Computed values

compound & system & method & core-level Rh 3d5/2 binding energy (from the Fermi level, calibrated to one measured line) [eV] & core-level Rh 3d5/2 binding-energy shift (relative to the substrate's own line) [eV] \\
\hline
clean (111) surface of rhodium & surface Rh atom (bonded to 9 Rh, and to C of the adsorbate; 0.1 Å above the adsorbate-free surface's top heavy atom) beside intact adsorbed acetone, adsorption density 1.01 nm⁻² & PBEsol ΔSCF on r2SCAN+rVV10 geometries & 306.94 & -0.28 \\